Calculated properties

Crystal	Space group	Functional	Result
Ni1 Pt2 Rh9	P4/mmm, #123	r²SCAN	Fermi-level density of states g(EF) in the presence of SOC 1.23 per eV per atom; atomization energy per atom with SOC 5.18 eV per atom
MoPdPt	Pmmm	r²SCAN	Fermi-level density of states g(EF) in the presence of SOC 0.62 per eV per atom
Au1 Ga1 Sr1	Imm2, #44	r²SCAN	Fermi-level density of states g(EF) in the presence of SOC 0.51 per eV per atom
La2 Mg1 Sn1	P4/mmm, #123	r²SCAN	Fermi-level density of states g(EF) in the presence of SOC 0.64 per eV per atom
Ir1 Ni3 Sc2 Sn4	P-4m2, #115	r²SCAN	Fermi-level density of states g(EF) in the presence of SOC 0.51 per eV per atom
Pd3CuAu4	C2/m	r²SCAN	Fermi-level density of states g(EF) in the presence of SOC 0.33 per eV per atom
Bi2 Ir1 Ti6	P-62m, #189	r²SCAN	Fermi-level density of states g(EF) in the presence of SOC 0.44 per eV per atom
Ir1 Zn3 Zr6	P2_1/m, #11	r²SCAN	Fermi-level density of states g(EF) in the presence of SOC 0.73 per eV per atom; atomization energy per atom with SOC 4.77 eV per atom
La6Ag3Au	P21/m	r²SCAN	Fermi-level density of states g(EF) in the presence of SOC 0.88 per eV per atom
Pt3 Si4	C2/m, #12	r²SCAN	Fermi-level density of states g(EF) in the presence of SOC 0.30 per eV per atom; atomization energy per atom with SOC 5.39 eV per atom
Ir1 Pd1 Zn6	Pmm2, #25	r²SCAN	Fermi-level density of states g(EF) in the presence of SOC 0.30 per eV per atom
Ta4 Zr3	I4/mmm, #139	r²SCAN	Fermi-level density of states g(EF) in the presence of SOC 1.12 per eV per atom; atomization energy per atom with SOC 6.59 eV per atom